DFT results

Crystal; Symmetry; Case; lab value; Theory; Result
Ca3Pb6BiSb2; C2/m; -; -; PET-OMat-S (machine-learned potential); formation energy -0.35 eV/atom
MgCdZn2S4; Amm2; -; -; GGA-PBEsol; static dielectric constant 8.6
Mg5Li; P-62m; -; -; r²SCAN; phonon-limited resistivity at 300 K 6.2 μΩ cm
MgY2GeO6; R-3; -; -; HSE; calculated smallest direct gap 6.747 eV
HfCu2Si2; I4/mmm; -; -; LDA; density of states within about 0.2 eV of the Fermi level 0.268 states/eV per atom
Sc2TiRu3Si3; Amm2; -; -; AM05; density of states within about 0.2 eV of the Fermi level 0.372 states/eV per atom
spinel magnesium orthogermanate; -; P = 3 GPa; Mg2GeO4 (spinel, Fd-3m): optical gap = 5.1 eV (film, spectroscopic ellipsometry); optB88-vdW; calculated smallest direct gap 3.228 eV
InGa3P2Sb2; R3m; at the lattice parameters of InGa3As2Sb2; -; HSE; calculated band gap 0.00 eV